First-principles data

SiO₂ layer on the 4H-SiC(112̄0) surface, C vacancy (charge +1; spin moment 1 μB; 2.2 Å into the 4H-SiC from the interface; nearest its centre are O at 0.3 Å, Si at 1.9 Å and Si at 1.9 Å) in a stack by PBEsol on HSE06 geometries (remark: atoms' shifts narrowly missed their lab check; one small model of the interface; atoms move off their sites) -> defect-induced initial-state O 1s core-level shift for one atom 0.3 Å from the defect center 2.56 eV, defect-induced initial-state Si 2p binding-energy shift averaged over 2 atoms 1.9 Å from the defect center 1.30 eV, defect-induced initial-state Si 2p core-level shift for one atom 2.0 Å from the defect center 1.20 eV, defect-induced initial-state Si 2p core-level shift for one atom 2.6 Å from the defect center 0.32 eV, defect-induced initial-state C 1s core-level shift for one atom 2.8 Å from the defect center -1.00 eV, defect-induced initial-state C 1s core-level shift for one atom 2.9 Å from the defect center 0.73 eV
a-SiO₂/a-InGaZnO₄ stack, O vacancy with added 2 H (charge +4; 6.0 Å into the amorphous InGaZnO4 from the interface; nearest its centre are O at 2.0 Å, O at 2.2 Å and H at 2.3 Å) in a stack by PBEsol on HSE06 geometries (remark: atoms' shifts narrowly missed their lab check; one small model of the interface; includes a wider rearrangement of the stack; an unsure alignment; the passivant doesn't stay bonded at the defect) -> defect-induced initial-state O 1s core-level shift for one atom 5.1 Å from the defect center 0.39 eV, defect-induced initial-state Ga 2p core-level shift for one atom 5.4 Å from the defect center 0.38 eV
HfO₂-on-SiO₂ dielectric stack on the (110) surface of silicon, interstitial H (charge -1; 3.7 Å into the amorphous HfO2 from the SiO2/HfO2 interface nearest the channel's lower face; nearest its centre are H at 0.0 Å, Hf at 2.0 Å and Hf at 2.2 Å) in a stack by PBEsol on HSE06 geometries (remark: atoms' shifts narrowly missed their lab check; one small model of the interface; includes a wider rearrangement of the stack) -> defect-induced initial-state O 1s core-level shift for one atom 3.4 Å from the defect center 0.04 eV, defect-induced ΔEB(O 1s) (initial state, one atom 3.7 Å from the defect center, lower of 2 distinct values there) -0.07 eV, initial-state O 1s core-level shift (CLS) in binding energy due to the defect for a single atom at 3.7 Å from its centre (higher in value of 2 inequivalent sites there) 0.00 eV, defect-induced initial-state Hf 4f core-level shift for one atom 3.9 Å from the defect center 0.03 eV
SiO₂-on-silicon system with (001) substrate orientation, Si dangling bond (backed by two Si and one O) with P in place of the Si (charge 0; 1.1 Å into the Si from the interface; nearest its centre are P at 0.0 Å, O at 1.6 Å and Si at 2.3 Å) in a stack by PBEsol on HSE06 geometries (remark: atoms' shifts narrowly missed their lab check; one small model of the interface) -> defect-induced initial-state O 1s core-level shift for one atom 1.6 Å from the defect center 0.43 eV, defect-induced initial-state Si 2p binding-energy shift averaged over 2 atoms 2.3 Å from the defect center 0.28 eV, defect-induced initial-state Si 2p core-level shift for one atom 3.2 Å from the defect center 0.12 eV, defect-induced initial-state Si 2p core-level shift for one atom 3.7 Å from the defect center 0.02 eV, defect-induced initial-state O 1s core-level shift for one atom 3.7 Å from the defect center -0.01 eV, defect-induced Si 2p core-level binding energy shift (initial-state approximation, mean of 2 atoms at 3.8 Å from the defect centre, lower-valued of 2 groups there) -0.03 eV
o-Hf₀.₅Zr₀.₅O₂(100) on a-SiO₂, O vacancy with 2 La in place of Zr and Hf beside it (charge 0; 0.8 Å into the orthorhombic Hf0.5Zr0.5O2 from the interface; nearest its centre are La at 1.6 Å, O at 1.7 Å and La at 1.9 Å) in a stack by PBEsol on HSE06 geometries (remark: atoms' shifts narrowly missed their lab check; one small model of the interface; the alloy is an ordered stand-in) -> defect-induced initial-state O 1s core-level shift for one atom 1.7 Å from the defect center 0.20 eV, defect-induced initial-state O 1s core-level shift for one atom 2.3 Å from the defect center -0.19 eV, defect-induced initial-state O 1s core-level shift for one atom 2.4 Å from the defect center 0.49 eV, defect-induced initial-state O 1s core-level shift for one atom 2.5 Å from the defect center -0.14 eV, defect-induced initial-state O 1s core-level shift for one atom 2.7 Å from the defect center -0.05 eV, defect-induced initial-state Si 2p core-level shift for one atom 3.0 Å from the defect center 0.09 eV